Calculations on the aqueous cleavage of the Si-N bond of Si(OSiH3)(NH2)2-NHSiH3 (a cluster model of silicon oxynitride) by HF2⁻ (3 further explicit waters, etchant at 1 mol/L, associative path) with ωB97M-V/SMD//B3LYP-D4 (remark: this method missed its lab check) yield a Gibbs energy change ΔG for forming the prereaction complex from the separated reactants at 25 °C of 31.0 kJ mol⁻¹, an activation free energy from the separated reactants to the first transition state (Si–F bond formation) at 25 °C of 42.5 kJ mol⁻¹, a ΔG for forming the first intermediate, an adduct, from the separate reactants at 25 °C of -35.0 kJ mol⁻¹, a ΔG(separated reactants → adduct Int2) at 25 °C of 51.9 kJ mol⁻¹, an Int3 adduct free energy vs. free reactants (25 °C) of 7.6 kJ mol⁻¹ and a Gibbs free energy change at 25 °C on going from the separated reactants to transition state 4 (breaking of the Si-N bond) of 25.6 kJ mol⁻¹. Calculations on the wet-etch step in which H3PO4 in water breaks the Si-N bond of the SiCN cluster model Si(NH2)3-N(CH3)2 (plus 3 explicit H2O, etchant conc. 1 M, proceeding associatively) with r²SCAN-D4/SMD//B3LYP-D4 (remark: this method missed its lab check; probably overstates the barrier, as another protonated group would leave first; ωB97M-V's Si-N barriers are far below those from measured etch rates) yield an effective activation Gibbs energy at 25 °C (maximum rise above the lowest preceding minimum, reactants included) of 48.1 kJ mol⁻¹ and a log10 of the reaction rate per bond in 1/s from the Eyring equation at 25 °C with 1 M etchant of 4.4. With HSE, we obtain for As on the N site in Al7ScN8 [Cm] (ordered compound, not a random alloy, Wyckoff site 2a, 4 × Al at d_avg = 1.94 Å) a ZPL of the conduction-band-to-defect transition (initial charge state +1) of 4.03 eV, a relaxation energy E_rel (electron capture, initial charge +1) of 0.80 eV, a mean phonon energy ħω for electron capture at q = +1 of 62 meV, a lower bound on the Huang–Rhys factor S for electron capture in charge state +1 of 12.9, a configuration-coordinate crossing-point barrier for electron capture by the +1 charge state of 3.28 eV and a PL peak position for radiative electron capture by the +1 charge state of 3.23 eV. With PBE0-D3(BJ)//ωB97X-D3(BJ), we obtain for the gas-phase ion-pair formation e⁻ + Ir(dmae)2 → Ir(dmae)⁻ + dmae⁺ (rearranged) + e⁻ (dmae: 2-dimethylaminoethoxo) (remark: not checked against measurements; a ground state's spin is unsure) a 0 K thermochemical limit for the reaction of 10.03 eV. Calculations on the complex formed by the H interstitial and a native O interstitial in alpha-Al2O3 [R-3c] (charge 0, spin 1/2, about C1 symmetry, nucleus: O with 4 Al at 1.84 to 2.00 Å, 2.18 Å from the atom with the most spin) with HSE (remark: this charge is never the stable one) yield a ¹⁷O principal hyperfine coupling constant (smallest in magnitude) of -19.4 MHz, a ¹⁷O principal hyperfine coupling constant (middle by magnitude) of -19.4 MHz, a principal component of A(¹⁷O) with the largest absolute value of -44.1 MHz and a core spin-polarisation contribution to A_iso(¹⁷O) of 6.18 MHz. With DFT-LDA, we obtain for Ba-substituted rocksalt MgO (2 Ba_Mg per 16-f.u. cell) (one quasi-random cell, stress-free, space group Fmm2, pseudocubic axes a ≤ b ≤ c, single domain at 0 K and fixed strain) (remark: the same calculation in r2SCAN+rVV10 missed its lab check; the rock-salt cell is partly reconstructed; r2SCAN+rVV10 misses the rise in permittivity seen in real (Be,Mg)O films) a mean static dielectric constant ε_0 of 11.7, a static dielectric constant along a of 9.99, a zero-frequency dielectric constant for E ∥ b of 12.6 and a static permittivity parallel to the c axis of 12.6. Calculations on the aqueous reaction of H2O2 with Ge(GeH3)F2-GeH3 (a model cluster for germanium) that oxidizes the Ge–Ge bond (stepwise oxidative pathway, 1 M etchant, 3 added explicit waters) with ωB97M-V/SMD//B3LYP-D4 (remark: this method missed its lab check) yield a Gibbs energy change ΔG for forming the prereaction complex from the separated reactants at 25 °C of 23.8 kJ mol⁻¹, a free energy of activation from the separated reactants to the first transition state at 25 °C (Ge–O bond formation with 2 hydrogen transfers) of 58.5 kJ mol⁻¹, a G(adduct intermediate) − G(separated reactants) at 25 °C of 55.1 kJ mol⁻¹, a Gibbs energy at 25 °C of the 2nd TS (forming bond Ge–O, breaking bonds Ge–Ge and O–O) minus that of the separated reactants of 118.7 kJ mol⁻¹ and a Gibbs free energy of the product complex relative to the separated reactants at 25 °C of -351.8 kJ mol⁻¹. Calculations on gaseous Ru(dmbd)(CO)2 (name: dicarbonyl(2,3-dimethylbutadiene)ruthenium) with ωB97X-D3(BJ) yield a shortest centre–ligand Ru–C bond distance of 1.901 Å, a maximum centre-to-ligand Ru–C distance of 2.196 Å, a bond angle ∠(C–Ru–C) of 97 °, a smallest C-Ru-dmbd angle of 123 degrees and a largest C-Ru-dmbd angle of 124 degrees. Calculations on substitutional Ni in cubic diamond (C) (total magnetization (μB): 0 for q = +2, 1 for q = +1) with DD-r²SCAN + one-dimensional multiphonon theory with HSE06 coupling (remark: such values missed their lab check badly, and real capture can be far faster) yield a direct nonradiative multiphonon hole capture cross section at T = 300 K, initial charge state +1 of 4.2e-18 cm². Calculations on S on Si's site next to interstitial O in diamond cubic Si [Fd-3m] (charge +1, spin 1/2, about C1 symmetry, nucleus: Si with 4 Si at 2.35 to 2.36 Å, 3.64 Å from the atom with the most spin) with HSE yield a Voronoi spin population of the atom of 0.031 electrons, a l = 0 projected spin population in the atom's PAW sphere of 0.004 electrons, a l = 1 component of the spin population in the atom's PAW sphere of 0.006 electrons and an atomic d spin population ρ_d (PAW sphere) of 0.002 electrons. With HSE, we obtain for the Ir interstitial in 4H-SiC (total magnetization (μB): 0 for q = +1, 1 for q = 0) an ε(+/0) − E_v of 1.79 eV and an E_c − ε(+/0) of 1.35 eV. Calculations on one He atom in a-C:H with a hydrogen content of 36 at.% (simulation cell C96H54) (most stable site in a single supercell, center 2.48 Å from the nearest unperturbed host atom, shortest guest–host distance d(He–H) = 2.50 Å, static) with r²SCAN+rVV10 (remark: the glass is a bond-switching model) yield a QTAIM charge of He of -0.02 e, a displacement of the most displaced atom of the amorphous host of 0.02 Å and a ΔE_strain of the amorphous host of 0.00 eV. Calculations on the isolated neutral P–Mn diatomic system (pair energy minus the sum of the isolated-atom energies, lowest state found) with scalar-relativistic ωB97M-V (remark: not checked against measurements) yield an interatomic potential energy U(r) at r = 0.2 Å of 7229.5 eV, an interatomic potential energy U(r) at r = 0.25 Å of 4628.9 eV, an interatomic potential energy U(r) at r = 0.3 Å of 3037.6 eV, an interatomic potential energy U(r) at r = 0.35 Å of 2057.3 eV, an interatomic potential energy U(r) at r = 0.4 Å of 1445.5 eV and an interatomic potential energy U(r) at r = 0.45 Å of 1046.0 eV. Calculations on one Ne atom in Si36F8O68 model of FSG (SiOF) containing 7 atom % F (min.-energy site, 1 cell, d(center–nearest atom) = 3.19 Å in pristine glass, min. contact d(Ne···O) = 3.19 Å) with rev-vdW-DF2 on r²SCAN+rVV10 geometries (remark: not checked against measurements; the glass is a bond-switching model) yield a solution energy E_sol (gas-phase reference, negative = bound) of -0.11 eV. With PBE0-D3(BJ)/SMD//B3LYP-D4, we obtain for the aqueous oxidation of the Si-H bond of SiH3-H by HO2⁻ (3 further explicit waters, etchant at 1 mol/L, multistep oxidation) (remark: this method missed its lab check; the change with temperature is unreliable) a log10 of the reaction rate per bond in 1/s from the Eyring equation at 80 °C with 1 M etchant of 1.8. With PBE0-D3(BJ), we obtain for the gas-phase reaction Sr(nacnac)2 → Sr(nacnac) + nacnac (nacnac: N,N'-dimethyl-2,4-pentanediiminato) (remark: not checked against measurements) a bond dissociation enthalpy at 298 K of 375.4 kJ mol⁻¹ and a reaction entropy ΔS_r (298 K, 1 bar) of 201 J/(mol K). Calculations on one Cu atom on a free-standing h-BN sheet, one layer thick, with a 21.8° grain boundary built from 5-7 dislocation cores with N-N bonds with RPBE on r²SCAN+rVV10 geometries (remark: the same calculation in r2SCAN+rVV10 missed its lab check) yield an E_sheet + E_free atom − E_sheet+atom at the most stable site of 0.33 eV, an E_TS − E_free atom for penetration through the sheet of 1.72 eV, an energy at the global minimum site vs. adatom on the pristine sheet of -0.45 eV and a saddle-point energy for permeation through the sheet, relative to an adatom on the pristine sheet of 1.61 eV. With LAK + Landauer transport, we obtain for tantalum at a Σ3 (112)[1-10] symmetrical tilt grain boundary in face-centered cubic copper (substitutional (Cu replaced), solute loading 1.6 atoms per nm²) (remark: the same calculation in r2SCAN missed its lab check on pure metals' clean boundaries; may not be converged) a ΔRA relative to the clean boundary of 0.414 fΩ m², a RA of 0.523 fΩ m², a mean reflection coefficient for electrons of 37.0 % and a Landauer conductance divided by cross-sectional area of 0.7080 ×10¹⁵ S/m². Calculations on tetragonal (P42/nmc) Hf0.5Zr0.5O2 (clamped to the polar phase's (111) plane at -1% biaxial strain, in its own lowest orientation, one quasi-random Hf16Zr16O64 cell) with DFT-LDA (remark: the same calculation in r2SCAN+rVV10 missed its lab check) yield an energy above the polar Pca2_1 film of 35.0 meV per formula unit. Calculations on surface-bound Al(CH3)ClI on aluminum-terminated Al3Ta(110) with optB88-vdW//rev-vdW-DF2 (remark: the same calculation in rev-vdW-DF2 missed its lab check on binding energies) yield a free energy of adsorption with harmonic vibrational contributions at 200 °C and 10 Pa of -0.71 eV, a free energy of adsorption with harmonic vibrational contributions at 300 °C and 10 Pa of -0.43 eV and a free energy of adsorption with harmonic vibrational contributions at 400 °C and 10 Pa of -0.16 eV. Calculations on an O atom (bonded to 1 In and 3 Zn at 1.92 to 2.25 Å) (the lower in coupling of 2 such) in amorphous oxide of In and Zn in the atomic ratio 1:5 (quenched sample no. 1, free of defects) with LAK on r²SCAN geometries (remark: such values missed their lab check; a learned potential made the glass) yield a nuclear quadrupole coupling constant C_Q of ¹⁷O of -2.44 MHz. Calculations on anatase TiO2 with 4 interstitial H and 1 Ti vacancy in 16 formula units (lowest-energy configuration in the search, zero-stress geometry, symmetry P-4) with DD-PBE0 on r²SCAN+rVV10 geometries (remark: not checked against measurements) yield a calculated energy gap of 3.5 eV. Calculations on electron-impact dissociative attachment of SnF4(CO) gas forming SnF3(CO) and F⁻ with ωB97M-V//ωB97X-D3(BJ) (remark: not checked against measurements) yield a 0 K thermochemical limit for the reaction of 1.30 eV. With RPBE ΔSCF on r²SCAN+rVV10 geometries, we obtain for a surface Ru atom (bonded to 6 Al and 4 Ru, and to F of the adsorbate; level with the adsorbate-free surface's top heavy atom; one of 2 alike) beside reacted SiF4 (split into F3Si (on Ru) and F (on Al and Ru)) on bare RuAl(110) (coverage 1.00 per nm²) (remark: its lab check passed, but had no case like this; other products may be lower) a Ru 3d5/2 relative binding energy (substrate line set to zero) of -0.14 eV. Calculations on the gas-phase dissociation BEt2Cl → BEtCl + C2H5 with ωB97M-V//ωB97X-D3(BJ) (remark: not checked against measurements) yield a dissociation energy at 0 K of 4.40 eV. Calculations on an H atom (nearest O at 0.991 and 1.82 Å; its O has Ga at 1.87 Å (which has 4 O), Ga at 1.96 Å (5 O)) at an O vacancy holding two H (charge +1; as one H on metal and a hydroxyl; the missing O was bonded to 3 Ga; nearest metals Ga at 2.0 Å, Ga at 2.2 Å, Ga at 2.6 Å, Ga at 2.7 Å and Ga at 2.9 Å) in amorphous Ga2O3 with LAK on r²SCAN geometries (remark: a learned potential made the glass; this form is never the stable one in HSE06) yield a site-projected s spin magnetisation (PAW sphere) of 0.006 electrons. Calculations on the reaction O-H* + Ru(EtCp)(NC4H4) → O-Ru(EtCp)* + pyrrole (Ru(EtCp)(NC4H4) = (ethylcyclopentadienyl)(pyrrolyl)ruthenium) on hydroxylated (-111) surface of monoclinic ZrO2, with 4.5 bridging OH groups per nm² (1.33 nm² supercell, gas pressure 10 Pa) with transition-state theory on r²SCAN+rVV10 (remark: this method missed its lab check on sticking probabilities; a higher saddle may lie on the way; a lower path may exist) yield a base-10 logarithm of the per-site net rate in s⁻¹ at 150 °C, assuming no competing reactions of -3.6, a base-10 logarithm of the per-site net rate in s⁻¹ at 250 °C, assuming no competing reactions of -0.4, a base-10 logarithm of the per-site net rate in s⁻¹ at 350 °C, assuming no competing reactions of 0.0 and a base-10 logarithm of the per-site net rate in s⁻¹ at 450 °C, assuming no competing reactions of 0.0. With PW6B95-D3(BJ)//ωB97X-D3(BJ), we obtain for the reactant complex of the gas-phase ligand exchange Si(CH3)3(N(CH3)2) + SiH2Cl2 → SiCl(CH3)3 + SiH2ClN(CH3)2 (2S+1 = 1) (remark: not checked against measurements) an enthalpy at 298 K with respect to the infinitely separated reactants of -23.2 kJ mol⁻¹. With PBEsol + Boltzmann transport with a constant relaxation time, we obtain for SrPd2Bi2 [P21/m] (r2SCAN structure, axes b < a < c) (remark: the same calculation in r2SCAN missed its lab check on Hall coefficients for a constant mean free path; without dispersion, so weakly bound layers or chains may lie too far apart; a component's sign depends on the scattering that is assumed; so anisotropic that a polycrystal's value can lie far from the mean) a low-field ordinary Hall constant at 295 K, averaged over field directions (positive if hole-like) of 3.47 ×10⁻¹⁰ m³/C. Calculations on anatase TiO2 co-doped with 1 Ga and 1 V on Ti sites per 8 formula units (lowest-energy configuration in the search, zero-stress geometry, symmetry P-42m) with r²SCAN+rVV10 (remark: not checked against measurements) yield a smallest lattice constant of 3.750 Å, a second-longest lattice constant of 3.750 Å, a max(a, b, c) of 9.567 Å, a V_f.u. of 33.63 Å³ and a maximum atomic displacement from ideal positions of 0.07 Å. With r²SCAN+rVV10, we obtain for wurtzite AlN alloyed with Lu at 16.7% of the cation sites (uniform switching path through layered-hexagonal, (0001) film, ε_biax = +1%, one quasirandom Al40Lu8N48 cell) a volume per cation site (TS) of 20.48 Å³, a ratio of lattice constants c/a at the transition state of 1.392 and a calculated energy gap (at the transition state) of 2.6 eV. With HSE, we obtain for interstitial O in an W(110)-electroded amorphous Al2O3 stack with an areal O excess of 6.2 nm⁻² (depth in electrode 3.3 Å (from interface 1), sheet density 8.8×10¹³ cm⁻²) (remark: one site in one model; not checked against measurements) an E^f at E_F of the metal electrode, vs. O2 molecules of 0.76 eV.